Simulation summary

Q: What does RPBE on rescaled rev-vdW-DF2 geometries give for Sc_Mo in MoSi₂(101̄1) (hexagonal, Si termination, site depth 1.7 Å) (remark: the same calculation in rev-vdW-DF2 missed its lab check on pure metals)?
A: The substitution energy E_sub (Sc on the Mo site, elemental solid reference states) is -0.24 eV and the ΔE_seg (this site minus the equivalent site at 4.6 Å depth) is -0.89 eV.

Q: What does RPBE//r2SCAN+rVV10 give for the reaction Co(Me2amd)* + H(Me2amd)(g) → Co(Me2amd)2* + H* (on O) (Me2amd = N,N'-dimethylacetamidinate) at a top Co atom (originally bonded to 5 O) on bare CoO(100) (1.42 nm² cell) (remark: not checked against measurements; a state may be metastable; crowded by its periodic images; includes a rearrangement of the surface)?
A: The energy change on ligand uptake is -0.32 eV.

Task: estimate the rev-vdW-DF2 result for adsorbed COOH on Al-terminated Ni₂Al₃(101̄1).
Answer: net QTAIM charge on the adsorbate -1.00 e, ΔΦ upon adsorption (1 adsorbate per 1.21 nm²) -0.29 eV and highest unscaled harmonic adsorbate frequency ω_max 3469 1/cm

Task: estimate the LC-ωPBE-D3(BJ)/SMD//B3LYP-D4 result for the aqueous cleavage of the Si-O bond of SiH(SiH3)2-OH (a cluster model of silicon) by OH⁻ (3 further explicit waters, etchant at 1 mol/L, associative path) (remark: this method missed its lab check).
Answer: Gibbs free energy of the reactant complex relative to the separated reactants at 25 °C -9.6 kJ/mol, Gibbs free energy of the first transition state (Si-O bond formation) relative to the separated reactants at 25 °C 41.5 kJ/mol, free energy of the adduct intermediate relative to the isolated reactants at 25 °C 19.9 kJ/mol, ΔG(separated reactants → TS2) for Si–O bond cleavage with transfer of hydrogen at 25 °C 41.4 kJ/mol and Gibbs energy ΔG of the post-reactive complex relative to the reactants at infinite separation (25 °C) -9.9 kJ/mol

Q: What does PBEsol on HSE06 geometries give for Ga on Si's site next to interstitial H in zinc-blende SiGe (F-43m) (an ordered alloy, charge -1, spin 1/2, about Cs symmetry, nucleus: Si with 4 Ge at 2.38 to 2.40 Å, 8.23 Å from the atom with the most spin) (remark: this charge is never the stable one; probably depends on the cell's size)?
A: The net unpaired spin inside the atomic Voronoi polyhedron is 0.009 electrons.

Task: estimate the r2SCAN+rVV10 on r2SCAN geometries result for the recoil ejection of Hf from the surface of hydroxylated monoclinic HfO2(001), with 7.6 bridging OH per nm², then modified (OH replaced by F: 5.7 per nm²) (kick along the outward normal to the Hf atom, which has 4 Hf-O and 2 Hf-F bonds to the surface and lies 1.16 Å below the highest atom, 1.06 nm² cell at 0 K) (remark: not checked against measurements).
Answer: neutral Hf removal energy at frozen geometry 25.73 eV

Task: estimate the r2SCAN+rVV10 result for polar orthorhombic (Pca21) ZrO2 with Sr on 6.25% of the cation sites and Nb on 12.5% of the cation sites (stress-free, one quasi-random Zr26Nb4Sr2O64 cell, uniform polarization reversal with the polar and spacer layers swapping roles) (remark: not checked against measurements).
Answer: ferroelectric switching barrier 29.9 meV per formula unit, energy difference between the reversed and initial states at fixed dopant positions 5.1 meV per formula unit and spontaneous polarisation along c, taken as half the switched charge 49.0 μC cm⁻²

Task: estimate the LAK on r2SCAN geometries result for crystalline GaAlAs₂ (P-4m2) with 3.4×10²⁰ cm⁻³ of Si impurities at 1.56% As-site occupancy (ordered alloy, periodic array of neutral dopants, at the undoped r2SCAN lattice, no spin-orbit coupling) (remark: the same calculation in HSE06 missed its lab check).
Answer: calculated E_g(doped) − E_g(undoped), taken between host-like band edges -0.060 eV

Task: estimate the RPBE//rev-vdW-DF2 result for Al(C2H5)2Cp adsorbed on Al/Cu-terminated θ-CuAl2(101) (remark: the same calculation in rev-vdW-DF2 missed its lab check).
Answer: formation energy (against Al(C2H5)2Cp(g)) 0.06 eV and ΔE_f (vs. Al(s), CH₄(g), H₂(g)) 9.80 eV

Q: What does DFT-HSE06 give for an O vacancy near the interface of amorphous Y2O3 on amorphous SiO2 (3.0 Å into the amorphous SiO2 from interface 1, at a site bonded to 2 Si) (remark: one site in one model; a metastable level; a nearby site is lower; a lower state of another sort isn't counted; includes a wider rearrangement of the stack; not converged with the cell's size; this method missed its lab check)?
A: The Fermi level above the amorphous Y₂O₃ VBM at which charge states +2 and +1 have equal formation energy is 3.20 eV, the E_CBM(a-Y₂O₃) − ε(+2/+1) is 1.95 eV, the Fermi level above the amorphous SiO₂ VBM at which charge states +2 and +1 have equal formation energy is 4.62 eV and the E_CBM(a-SiO₂) − ε(+2/+1) is 2.85 eV.

Task: estimate the rev-vdW-DF2 result for VF₅ sublimation as V₂F₁₀ vapor (2 formula units per gas molecule) (chain structure, space group Pnma, 8 formula units per primitive cell) (remark: this method missed its lab check on differences between like compounds).
Answer: zero-point energy contribution to the sublimation enthalpy -2.3 kJ/mol

Task: estimate the HSE06-D3(BJ)//r2SCAN+rVV10 with a ωB97M-V cluster correction result for the etch step (*Si)(*SiH)Si(OH)2 + H2O(g) → (*SiH)Si(OH)3 + *SiH (H2O breaking the Si-Si back bond; once the site has reacted with 1 H2O) on H-covered Si(110) with one adatom bound to each topmost Si (1.25 nm² cell) (remark: r2SCAN+rVV10 missed its lab check on barriers).
Answer: barrier height ΔE‡ above the adsorbed pre-reaction complex 1.13 eV, TS energy relative to isolated reactants 0.67 eV, reverse barrier 2.25 eV and overall reaction barrier, taken as the greatest climb from any state to one after it 1.13 eV

Task: estimate the RPBE//r2SCAN+rVV10 result for the reaction H2S → SH* + H* (dissociative adsorption) on W(110)-(2×1)-O surface (0.5 ML, threefold hollow sites) (1.13 nm² cell) (remark: r2SCAN+rVV10 missed its lab check on barriers).
Answer: ΔE‡ (from the adsorbed state) 0.31 eV, E_TS relative to separated reactants 0.22 eV and reverse barrier 1.32 eV

Q: What does DFT-PBEsol give for the band of the bend of OH bonded to Hf and Si (one mode per cell) at the reacting site before the step O-HfI3* + H2S → O-HfI2(SH)* + HI (earlier: HfI4 binds at O-H and loses I as HI) on α-cristobalite SiO₂(101) surface with 4.9 single silanol groups per nm² (1.6 nm² cell) (remark: such values missed their lab check in r2SCAN+rVV10)?
A: The harmonic vibrational frequency is 1166 1/cm.

Q: What does rev-vdW-DF2 give for the bilayer of one H-MoTe₂ layer on one polar CuBiP₂S₆ layer (√3×√3 on 1×1 cells, rotated by 30°, the polar layer strained to fit, the polar layer's dipole towards H-MoTe2, which lies on its side with the Cu) (remark: not checked against measurements)?
A: The valence band offset (H-MoTe2's edge minus the polar layer's) is 0.854 eV, the valence band edge of H-MoTe2 relative to the vacuum below the polar layer is -5.440 eV, the conduction band offset (H-MoTe2's edge minus the polar layer's) is -0.024 eV and the conduction band edge of H-MoTe2 relative to the vacuum below the polar layer is -4.290 eV.

Q: What does r2SCAN on r2SCAN+rVV10 geometries give for a C atom (bonded to H and 2 C; one of 2 alike) of intact adsorbed MgCp2 on p(2×2) asymmetric-dimer reconstruction of clean Ge(100) (coverage 0.78 per nm²) (remark: partly dissociated, with a bond stretched by over 18%)?
A: The Bader charge on C in the ground state is -0.04 e.

Task: estimate the LAK on r2SCAN geometries result for an O atom (of a hydroxyl; neighbours Ga at 2.01 Å (which has 5 O), In at 2.20 Å (6 O); H at 0.973 Å; 0.97 Å from the defect) at interstitial H (charge -1; as a hydroxyl; nearest metals Ga at 2.4 Å, Ga at 2.6 Å, In at 2.7 Å, Ga at 2.9 Å and In at 2.9 Å) in amorphous indium gallium oxide with an atomic In:Ga ratio of 1:2 (remark: such values missed their lab check; a learned potential made the glass; metals trap two of the electrons, and in HSE06 such forms are almost never as stable as charge +1; includes a lasting rearrangement of the glass).
Answer: oxygen-17 quadrupolar coupling C_Q -7.10 MHz and asymmetry η_Q of the quadrupole coupling tensor 0.28

Q: What does PBEsol on HSE06 geometries give for the point defect Re_Ga in IGZO (P2/m, #10) (Ga and Zn ordered in rows, charge +1, spin 3/2, about C1 symmetry, nucleus: Ga with 5 O at 1.85 to 2.21 Å, 3.5 Å from the atom with the most spin)?
A: The ⁶⁹Ga quadrupolar coupling constant C_Q is 11.8 MHz and the net unpaired spin inside the atomic Voronoi polyhedron is 0.025 electrons.

Task: estimate the DFT-r2SCAN result for a Ga atom (with a share of the trapped electrons; neighbours O at 1.90, 1.93 and 1.94 Å; nearest metal Ga at 2.63 Å; 1.68 Å from the defect) at an O vacancy (charge 0; the missing O was bonded to 3 Ga; nearest metals Ga at 1.6 Å, Ga at 1.7 Å, Ga at 2.3 Å, Ga at 3.2 Å and Ga at 3.3 Å) in amorphous gallium zinc oxide with an atomic Ga:Zn ratio of 5:1 (remark: such values missed their lab check; a learned potential made the glass; includes a lasting rearrangement of the glass).
Answer: C_Q(⁷¹Ga) -15.9 MHz and asymmetry η_Q of the quadrupole coupling tensor 0.39

Q: What does DFT-r2SCAN give for Re on Mg's site in MgO (Fm-3m) (net spin 2 μB at charge +1 and 1 μB at charge 0) (remark: such values missed their lab check)?
A: The E(q = +1, R_eq of q = 0) − E(q = +1, R_eq of q = +1) is 1.17 eV, the mean number of phonons emitted (Huang–Rhys factor) on relaxing in charge state +1 from the charge 0 geometry is 15, the accepting-mode phonon energy ħΩ for charge state +1, along the +1/0 configuration coordinate is 76 meV, the E(q = 0, R_eq of q = +1) − E(q = 0, R_eq of q = 0) is 1.17 eV, the mean number of phonons emitted (Huang–Rhys factor) on relaxing in charge state 0 from the charge +1 geometry is 15 and the accepting-mode phonon energy ħΩ for charge state 0, along the +1/0 configuration coordinate is 75 meV.

Task: estimate the DFT-r2SCAN result for an extra V atom in amorphous Ru70Ta30 (relaxed from the largest voids, mean over sites) (remark: a learned potential made the glass).
Answer: Bader charge of V at rest 0.97 e, atoms-in-molecules (AIM) volume of V at its stable site 9.8 Å^3, magnetic moment of V at rest 0 μB and nearest-neighbor distance of V in the relaxed structure 2.33 Å

Q: What does HISS give for O on As's site near the interface of Al2O3 on As-terminated In0.5Ga0.5As(001) (9.4 Å into the In0.5Ga0.5As from interface 2, the lower As-terminated (001) face of In0.5Ga0.5As against Al2O3, at a site bonded to 2 Ga + 2 In) (remark: one site in one model; shallow levels aren't counted)?
A: The defect charge q stable over the whole In₀.₅Ga₀.₅As bandgap is 1 e.

Task: estimate the r2SCAN+rVV10 result for zb-GaN:Mg,Sn with Mg on 4.17% and Sn on 4.17% of cation sites (stress-free, one quasi-random Ga44Mg2Sn2N48 cell) (remark: not checked against measurements).
Answer: energy above the wurtzite phase 23.3 meV per formula unit

Task: estimate the DFT-r2SCAN result for crystalline GaAlAs₂ (P-4m2) with 6.8×10²⁰ cm⁻³ of Si impurities at 3.12% As-site occupancy (ordered alloy, periodic array of neutral dopants, at the undoped r2SCAN lattice, no spin-orbit coupling) (remark: not checked against measurements).
Answer: shift of the lowest split CBM level upon doping 0.040 eV, unfolding weight of the lowest-energy CBM sublevel 86 %, doping-induced shift of the second-lowest level of the split conduction band edge 0.188 eV and spectral weight of the second-lowest level formed by splitting of the conduction band edge E_c 11 %